Calculated properties

* (Y_MoV_Te) pair in suspended monolayer 2H-MoTe₂: HSE06 (remark: not checked against measurements) formation energy when neutral (from hcp Y, bcc Mo and solid Te) 1.12 eV